HSE06 gives Bi2Pt3Te4 (P-3m1) a calculated bandgap of 0.0 eV.

r2SCAN+U gives VO (Cmcm, orthorhombic) a B0 of 184 GPa.